Calculated properties

Measurements on Zn3V2O8 (Cmce) find a density of 5000 kg/m³. We ran r2SCAN meta-GGA on alpha-zinc orthovanadate and found that its crystal density is 4.91 g/cm^3, its formation energy ΔE_cp relative to the most competing phases is -1 meV per atom and its cohesive energy of the solid is 4.93 eV/atom.
We ran r2SCAN meta-GGA on a (01-18) slab of N6 Y8 Zr1 [R-3, #148] and found that its γ_surf is 1.7 J/m^2.